Calculations on PF5 in I4/m with PET-OMat-S+D3(BJ) (machine-learned potential) yield a V/N of 12 Å³ per atom.

With DFT-LDA, we obtain for HfTa2C3 in #71 (-1.5% (001) biaxial strain) a V/N of 11 Å³ per atom.

With rVV10, we obtain for SnGeO4 in #164 (+1% (0001) biaxial strain) a V/N of 13 Å³ per atom.

With PBE+D3(BJ), we obtain for SO6I2 in #15 a V/N of 17 Å³ per atom.